ZrN [P63/mmc]
functional: PBE
remark: doubtful
⟨v_F⟩: 4.698 10⁵ m/s

TiZrN2 [P4/mmm, no. 123], neutral missing N atom (next to 2 Ti and 4 Zr), 32-atom cell
functional: r2SCAN
DOS near E_F (about ±0.4 eV): 0.436 states/eV per atom

TaVRu2(110) surface [P4/mmm, no. 123], 4.1 Å film
functional: PBE
DOS near E_F (about ±0.2 eV): 1.248 states/eV per atom

α-germanium nitride, neutral Cu interstitial, 28-atom cell, N-rich
functional: PBEsol
defect formation enthalpy ΔH_f: 3.09 eV

rock-salt titanium carbide
functional: PBEsol
DOS near E_F (about ±0.2 eV): 0.150 states/eV per atom

BaAl4 [I4/mmm, no. 139], neutral missing Al atom (5-fold site), 45-atom cell, Al-rich
functional: PBE+D3(BJ)
remark: doubtful: it includes the strain energy of another functional's geometry
defect formation enthalpy ΔH_f: 1.47 eV

GeSb2S2Te2 [R3m, no. 160], free-standing 2D crystal, 1 layer
functional: rev-vdW-DF2
remark: doubtful
electron affinity: 5.02 eV

niobium phosphide (NbP) [I4_1md, no. 109], neutral native Nb interstitial, 36-atom cell, P-rich
functional: PET-OMAD-S (machine-learned potential)
defect formation enthalpy ΔH_f: 6.52 eV